First-principles data

Crystal & Symmetry & System & Theory & Remark & Result \\
\hline
rhombohedral PbGeTe₂ & R3m & - & HSE06 & - & computed least direct gap 1.25 eV \\
BaB6O4N4 & C2/c & - & HSE06 & - & computed least direct gap 5.99 eV; density 3.00 g/cm³; energy above competing phases 18 meV/atom \\
Mg5Ni8O13 & P3 & temperature: 300 & Boltzmann equation in PET-OMat, on a structure that the potential relaxed and DFT didn't & without scattering by spins & lattice thermal conductivity along b at 300 K by the Boltzmann equation in a learned potential 8.89 W/(m K); lattice thermal conductivity along c at 300 K by the Boltzmann equation in a learned potential 12.88 W/(m K) \\
tetragonal ZnBe₃O₄ & I-42m & - & r2SCAN & - & shear modulus 115 GPa; Young's modulus 289 GPa \\